DFT results

a-SiO2 surface at a coverage of 4.1 Si-CH3 nm⁻², etch step (*O)3Si(CH3) + HCl(g) → (*O)3SiCl + CH4(g) (HCl replacing CH3), at the Si that starts bonded to O at 1.62, O at 1.64, O at 1.67 and C at 1.85 Å, whose 1.85 Å bond breaks, 1.45 nm² cell; r2SCAN+rVV10 (remark: one patch of a glass that a learned potential made; one site of one small amorphous model; charges from the smooth valence density); Bader charge of the reacting Si atom at the transition state: 3.12 e; Bader charge of the reacting C atom at the transition state: -0.55 e; Bader charge of the reacting Cl atom at the transition state: -0.66 e; Bader charge of the reacting H atom at the transition state: 0.19 e
(0001) face of beta-Si3N4 carrying 6.0 NH2 and 6.0 NH groups per square nanometer, etch step (*N)2(*NH)Si(OH) + H2O(g) → (*N)2Si(OH)2···*NH2 (H2O adding across the Si-N back bond (to *NH)), 1.50 nm² cell; r2SCAN+rVV10 (remark: charges from the smooth valence density); Bader charge of the reacting Si atom at the transition state: 3.10 e; Bader charge of the reacting N atom at the transition state: -1.90 e; Bader charge of the reacting O atom at the transition state: -1.40 e; Bader charge of the reacting H atom at the transition state: 0.56 e